Simulation summary

Calculations on AlPt/a-ZrO2 with r²SCAN with HSE06 band edges (remark: a learned potential made the glass; doubtful) yield a hole barrier of 3.918 eV.

Calculations on a titanium digermanide contact to gallium nitride (10-10) with r²SCAN with HSE06 band edges (remark: this method failed its lab check) yield an electron barrier of 0.33 eV and a hole barrier of 2.83 eV.

Calculations on Hf3Ge(100) grown on strontium titanate (100) with r²SCAN+rVV10 (remark: this method failed a lab check: work of separation) yield a work of separation of 3.06 J/m².

With dielectric-dependent PBE0, we obtain for amorphous Hf0.9Be0.1O1.9 on GaN (remark: a learned potential made the glass) a calculated insulator gap of 6.089 eV.

With r²SCAN, we obtain for Ti5Si3 on α-Ga2O3(11-20) an interface energy of -2.50 J/m².

Calculations on crystalline Re3Os/a-HfSiO4 with r²SCAN (remark: a learned potential made the glass) yield a work function of the parted electrode of 5.041 eV and a unrelaxed work of separation of 1.199 J/m².

Calculations on an erbium contact to Ga2AsSb(110) with r²SCAN with HSE06 band edges (remark: this method failed a lab check: a barrier's change between two contacts on one III–V crystal; this method failed a lab check: a barrier's change between two nitrides or other such compounds on Si or Ge; 4f levels left out) yield an electron barrier of 0.05 eV and a hole barrier of 0.37 eV.

Calculations on a Sb2Te2Se/platinum disulfide heterobilayer with HSE06 with r²SCAN's spin-orbit shift yield a calculated lower sheet's gap of 2.621 eV and a calculated upper sheet's gap of 0.762 eV.